cubic CoSe2 (Pa-3), on the lattice of RuSe2 by GGA-PBE => net moment 0.32 μB per atom